Calculated properties

rhodium silicide (No. 198), cleavage fracture on (110) planes, B20 structure, cut between atomic planes 0.44 Å apart, with Si outermost on both sides / RPBE on rescaled r²SCAN geometries (remark: not checked against measurements) / relaxed work of separation W_sep in the 1×1 surface cell (both surfaces combined) 2.66 J/m² / sum of the unrelaxed surface energies of the two cleavage faces (γ1 + γ2) 3.00 J/m² / rigid-block cohesive strength estimated at the separation of maximum traction in r2SCAN 26.4 GPa
TiN(100) with Ag in place of one Ti atom 4.2 Å below the surface / rev-vdW-DF2 (remark: this method missed its lab check on pure metals) / substitutional energy of Ag at the Ti site (μ_Ag and μ_Ti from the pure solids) 6.91 eV
amorphous 10:1:1 indium-gallium-zinc oxide, O atom (neighbours Zn at 1.88 Å (which has 3 O), In at 2.18 Å (5 O), In at 2.29 Å (6 O), In at 2.36 Å (6 O); 2.85 Å from the defect) at an O vacancy (charge +2; the missing O was bonded to 2 In and 1 Zn; nearest metals In at 2.4 Å, Zn at 2.5 Å, In at 2.6 Å, In at 3.3 Å and In at 3.6 Å) / LAK on r²SCAN geometries (remark: such values missed their lab check; a learned potential made the glass; the structure isn't a minimum in HSE06; includes a lasting rearrangement of the glass; the sign means little, as η is near 1) / oxygen-17 quadrupolar coupling C_Q 1.48 MHz / electric-field-gradient (EFG) asymmetry η 0.92
surface reaction SiN(CH₃)₂* + H* → HN(CH₃)₂* + Si* on the Co/Si-terminated CoSi₂(110) surface / harmonic transition-state theory on r²SCAN+rVV10//rev-vdW-DF2 (remark: the same calculation in rev-vdW-DF2 missed its lab check on barriers; the saddle is only one stage's, and another may be higher; DFT didn't follow the whole path) / log10 of the forward rate constant in site⁻¹ s⁻¹ at 200 °C and unit coverages -4.6 / log10 of the forward rate constant in site⁻¹ s⁻¹ at 300 °C and unit coverages -1.5 / log10 of the forward rate constant in site⁻¹ s⁻¹ at 400 °C and unit coverages 0.7 / log10 of the reverse rate constant in s⁻¹ at 300 °C, per site at unit coverages 5.4
NH₂⁺ + Mn(CO)₃ + 2e⁻ fragmentation channel of gas-phase Mn(NH₂)(CO)₃ under electron impact / CCSD(T)//ωB97X-D3(BJ) (remark: not checked against measurements; some of this molecule's thresholds have a large triples correction; spin-contaminated) / thermochemical threshold Eth(0 K) 14.95 eV
CdTe (F-43m), Na on Cd's site at the Te core of the 30° Shockley partial, Burgers vector 1/6⟨112⟩, line along ⟨110⟩, glide plane (111), lowest core structure found, one defect per 18.5 Å of line / r²SCAN (remark: this method missed its lab check in Si; the core shifts or is rebuilt, so it depends on the defects' spacing; includes the potential of a charged line, which depends on the cell) / Eb to the dislocation, attraction positive, EF − E_VBM = 57% of Eg, q = +1 at the core and -1 in the bulk 0.35 eV / defect–dislocation interaction energy at defect charge q = -1, with attraction counted as positive 0.03 eV
substitutional Cu at the Ti site 3.8 Å below the Si/Ti-terminated Ti₅Si₃(0001) surface / rev-vdW-DF2 (remark: this method missed its lab check on pure metals) / substitutional energy of Cu at the Ti site (μ_Cu and μ_Ti from the pure solids) 1.43 eV
amorphous ternary oxide containing indium and gallium in a mole ratio of 1 to 1, O atom (bonded to 3 Ga; 3.86 Å from the defect) at an O vacancy (charge 0; the missing O was bonded to 2 In and 2 Ga; nearest metals In at 2.0 Å, Ga at 2.0 Å, Ga at 2.4 Å, In at 2.9 Å and In at 3.4 Å) / HSE06 on r²SCAN geometries (remark: such values missed their lab check; a learned potential made the glass) / oxygen-17 quadrupolar coupling C_Q 5.05 MHz
a Si dangling bond (backed by two Si and one Ge) near the interface of SiO2 on Si0.5Ge0.5(001) strained to Si, 0.8 Å into the Si0.5Ge0.5 from interface 2, total charge 0, reaction: Si-H + H2O → Si-OH + H2 / HISS + transition-state theory with a kT/h prefactor (remark: one path at one site in one model; not checked against measurements) / order of magnitude, log10(k/s⁻¹), of the forward rate with zero-point vibrational energy correction at 125 °C -3.5 / order of magnitude, log10(k/s⁻¹), of the forward rate with zero-point vibrational energy correction at 400 °C 3.4 / log10 of the ZPE-corrected reverse rate constant in s⁻¹ at 125 °C -6.2 / log10 of the ZPE-corrected reverse rate constant in s⁻¹ at 400 °C 1.8
4H-silicon carbide, Be(Si)-Mg(Si) pair, 4H polytype, charge -1, spin 1/2, on the hexagonal site of Si and the hexagonal site of Si, about C1 symmetry, nucleus: C with 1 Be at 1.78 Å, 2 Si at 1.86 Å and 1 Mg at 2.19 Å, 3.6 Å from the atom with the most spin / HSE06 (remark: may be spin-contaminated) / principal ¹³C hyperfine coupling constant of smallest magnitude -14.5 MHz / middle principal component of the carbon-13 HFC tensor (ordered by magnitude) -19.1 MHz / ¹³C hyperfine tensor eigenvalue with the largest absolute value 61.1 MHz / core-polarization contribution to the ¹³C isotropic hyperfine coupling constant -28.8 MHz
gaseous RhH(PF3)3, name: hydridotris(trifluorophosphine)rhodium / binary-encounter-Bethe (BEB) theory on G0W0 levels//ωB97X-D3(BJ) (remark: not checked against measurements) / Maxwellian-averaged ionization rate coefficient at an electron temperature of 2 eV 4.7e-16 m³/s / Maxwellian-averaged ionization rate coefficient at an electron temperature of 3 eV 3.5e-15 m³/s / Maxwellian-averaged ionization rate coefficient at an electron temperature of 5 eV 2.3e-14 m³/s / Maxwellian-averaged ionization rate coefficient at an electron temperature of 10 eV 1.3e-13 m³/s
c-boron nitride, Moᵢ, neutral / HSE06 (remark: from a small supercell, whose images affect the defect strongly) / distance between Mo and its nearest N neighbour 2.02 angstrom / spring constant for stretching between molybdenum and the closest nitrogen atom 21.2 eV/Å² / distance from Mo to each of its 2nd to 3rd closest N neighbors 2.03 angstrom / Mo–N stretching force constant for the 2nd to 3rd nearest N atoms 20.1 eV/Å² / 4th to 6th shortest Mo–N interatomic distance 2.05 angstrom / k_stretch(Mo–N) for the 4th–6th nearest N 20.1 eV/Å²
an interstitial O2 molecule in amorphous In-Ga-Zn oxide (In:Ga:Zn = 1:4:1), mean over sites beside voids / r²SCAN (remark: a learned potential made the glass; not checked against measurements; it may sooner change its charge at most sites; a lower hop is often missed; one hop doesn't show how mobile it is) / lowest single-jump migration energy Em of O₂ (charge 0) 2.14 eV
α-Al₂O₃(0001) (hydroxylated, bridging OH: 15.3 nm⁻²), band of the Mo-Cl stretch of Cl bonded to Mo (mixed with the skeletal bend at Mo bonded to three Cl and two O; the higher in wavenumber of 2 such; 2 modes per cell) at the reacting site after the step O-MoCl4* + H2O → O-MoCl3(OH)* + HCl (earlier: MoCl5 binds at O-H and loses Cl as HCl), 1.4 nm² cell / r²SCAN+rVV10 (remark: not checked against measurements; the product may have lower forms; less sure, as it couples to atoms that were held) / absolute IR intensity A per cell (E-field perpendicular to the surface) 2.7 km/mol
gas-phase abstraction Mo((CH3)3CN)2(N(CH3)2)2 + CH3 → Mo((CH3)3CN)2(CH3NCH2)(N(CH3)2) + CH4 / ωB97X-D3(BJ) / change in entropy from reactants to products at 298 K and 1 bar 0.4 J/(mol K) / zero-point energy correction to the reaction enthalpy 2.7 kJ/mol
gas-phase dissociation YCl2(NEt2) → YCl(NEt2) + Cl / PBE0-D3(BJ)//ωB97X-D3(BJ) (remark: not checked against measurements) / BDE at 0 K 5.30 eV